First-principles data

compound, symmetry, system, method, remark, result
amorphous SiO2 with 4.1 OH/nm², -, "reaction [C2H3O2]* + Ru(EtCp)(NC4H4) → EtCp* + [C2H3O2]Ru(NC4H4) (Ru(EtCp)(NC4H4) = (ethylcyclopentadienyl)(pyrrolyl)ruthenium) at a full inhibitor layer of acetic acid (bound by AcOH + OH* → C2H3O2* + H2O; 3.4 per nm²), 10 Pa gas pressure, 1.45 nm² cell", transition-state theory on rev-vdW-DF2//r²SCAN+rVV10, "not checked against measurements; a higher saddle may lie on the way; from a constrained structure, not a true saddle; one patch of a glass that a learned potential made; the slab has a lower form; with estimated vibrations", "log10 of the first-order rate constant for reaction of the adsorbed species, in s⁻¹, at 250 °C -13.4"
NiZr2P2, "P63/mmc, hexagonal", r2SCAN-optimized geometry, r²SCAN, -, "ρ₀λ product along a (constant mean free path approximation) 42.0 ×10⁻¹⁶ Ω m²; ρ₀λ product along c (constant mean free path approximation) 48.4 ×10⁻¹⁶ Ω m²; resistivity scaling figure of merit ρλ (constant-λ approximation, from orientation-averaged σ) 43.9 ×10⁻¹⁶ Ω m²"
Cl-covered Si(110), -, "reaction SiCl2(g) + Cl* → SiCl3* (insertion in a surface bond) at a surface Si atom, 1.25 nm² cell", rev-vdW-DF2//r²SCAN+rVV10, not checked against measurements; includes the strain of a crowded layer, "adsorption energy prior to reaction, negative for binding -0.33 eV; product energy referenced to the separated reactants -0.77 eV"
monoclinic hafnium dioxide, "P21/c, monoclinic", "carbon-for-oxygen substitution (C_O), O site surrounded by 3 Hf atoms averaging 2.08 Å away, m_tot(q = +3) = 1 μB, m_tot(q = +2) = 0 μB", HSE, it has rearranged away from the named sites; one charge is never the lowest (negative U); the spin is unsure; such energies were too low in their lab check, vertical emission energy for radiative electron capture at charge state +3 1.61 eV; E_abs for electron photoemission to the conduction band from q = +2 (vertical) 3.92 eV
AlH adsorbed on Al-terminated Al3Ti(110), -, -, rev-vdW-DF2, -, nearest surface Ti distance from adsorbate Al 2.56 Å; shortest bond from adsorbate Al to surface Al 2.90 Å; intramolecular Al–H bond length of the adsorbed species 1.60 Å
gas-phase reaction BEt3 + H2S → BEt2(SH) + C2H6, -, -, CCSD(T)//PBE0-D3(BJ), not checked against measurements; the barrier from the reactants' complex may be much higher, single-step enthalpy barrier at 298 K from separated reactants 81.1 kJ/mol
tetragonal P4mm BaTiO3(001) ferroelectric capacitor with Pd(001) electrodes under short-circuit boundary conditions, -, "17 cation planes thick, ending in TiO2, fcc Pd strained to fit the film, abrupt single-domain model", PBEsol on r²SCAN+rVV10 geometries, "not checked against measurements; carriers spilled into the film in r2SCAN+rVV10, so barriers and fields reflect a pinned band edge, not the interface", internal electric field along the film normal (positive along the polarization) -1.7 MV/cm
"HNMe2 adsorbed on TiN(111), with a full layer of O in the places of the next N, and H on one O in three", -, "coverage 1.08 per nm², reacted: C2H8N (with H from the surface, unbound)", r²SCAN+rVV10, not checked against measurements; an idealized termination; other products may be lower, "reactive chemisorption energy, gas-phase reference (negative = exothermic) -1.10 eV"
SiF2(CH3)2 adsorbed on Ru(0001), -, -, detailed balance with unit sticking on rev-vdW-DF2, this method missed its lab check on binding energies, log10 of the desorption rate constant in s⁻¹ at 200 °C 12.0; log10 of the desorption rate constant in s⁻¹ at 300 °C 12.6; log10 of the desorption rate constant in s⁻¹ at 400 °C 13.0
breaking of the Al-O bond by HF(aq) in aluminum silicate modeled as the cluster Al(OH)2(H2O)-OSi(OH)3, -, "1 M etchant, 3 more waters treated explicitly, bond from the metal to the incoming group forms first", ωB97M-V/SMD//B3LYP-D4, "this method missed its lab check; includes the metal's uptake of water; the metal may hold too few waters; forms with a further bridge, which can be much lower, were left out", "Gibbs free energy of the reactant complex relative to the separated reactants at 25 °C -10.9 kJ/mol; G_rel of the Al–F bond-forming, H-transfer transition state TS1 (25 °C, zero at separated reactants) 13.0 kJ/mol; G_rel of the 1st intermediate (intact bond, new metal-bound group other than H2O, T = 25 °C, referenced to separated reactants) -45.6 kJ/mol; ΔG of TS2 vs. separated reactants (H transfer, 25 °C) -15.2 kJ/mol; ΔG of the second intermediate vs. separated reactants (bond intact, new ligand other than H2O on the metal, 25 °C) -24.2 kJ/mol; ΔG‡ for Al-O bond cleavage via TS3 measured from the separated reactants at 25 °C -4.0 kJ/mol"
EtSH adsorbed on bare β-Ga2O3(010), -, associative (non-dissociative) adsorption at 0.73 nm⁻², r²SCAN+rVV10, "not checked against measurements; the surface is metastable, as it has a lower form; at best metastable, as a reacted form is lower in r2SCAN+rVV10", "E_slab+ads − E_slab − E_ads,free -1.70 eV"
a single W adatom on Cu(100) with Mn in a quarter of its top layer, -, -, GGA-PBEsol, "not checked against measurements; a lower route may have been missed; the adatom is metastable, as it's lower once it enters or rearranges the surface; functionals disagree on its spin; the added element's arrangement is assumed", activation energy for adatom exchange with a surface atom 0.793 eV
ReSi, P213, r2SCAN structure, LAK, -, "ballistic-limit conductance per cross-sectional area, current crossing the (001) plane 0.582 ×10¹⁵ S/m²; ballistic-limit conductance per cross-sectional area, current crossing the (110) plane 0.560 ×10¹⁵ S/m²; ballistic-limit conductance per cross-sectional area, current crossing the (111) plane 0.577 ×10¹⁵ S/m²"
formation of NiH(SiHCl2)(CO)3 from Ni(CO)3 and SiH2Cl2 by gas-phase oxidative addition, -, -, PW6B95-D3(BJ)//ωB97X-D3(BJ), the same calculation in ωB97M-V missed its lab check on transition metals' reaction enthalpies; the bond is only partly broken in the product, heat of reaction ΔH at 298 K -17.0 kJ/mol
CH3CH2C adsorbed on Ir(111), -, -, rev-vdW-DF2, -, nearest surface Ir distance from adsorbate C 2.03 Å; length of the longest C-C bond within the adsorbed species 1.53 Å; intramolecular C–H bond length of the adsorbed species 1.10 Å
the aqueous cleavage of the Si-N bond of SiF3-N(SiH3)2 (a cluster model of silicon nitride) by water, -, "3 further explicit waters, in pure water, associative path", r²SCAN-D4/SMD//B3LYP-D4, "this method missed its lab check; no saddle was found, so a constrained structure stands in for it", "G_rel of the Si–O bond-forming, H-transfer transition state TS1 (25 °C, zero at separated reactants) 33.0 kJ/mol"